We ran HISS on a vacancy on an O site with N incorporated, near the interface of SiO$_{2}$ on Si(001) (structure model 3) (0.4 Å into the amorphous SiO2 from interface 1) (remark: one site in one model; one charge is only metastable; the defect moves or rebonds away from this site; its rebonding leaves an atom further out short of a bond; the same calculation in HSE06 missed its lab check) and found that its E$_{t}$ − E$_{v}$ (0/-1), Si is 1.75 eV.